First-principles data

the SrPtZn(10-10) surface (space group P-62m) (slab thickness = 6.3 Å) was studied in r2SCAN+SOC, where its density of states N(E) averaged over approximately EF ± 0.2 eV equals 0.335 states/eV per atom.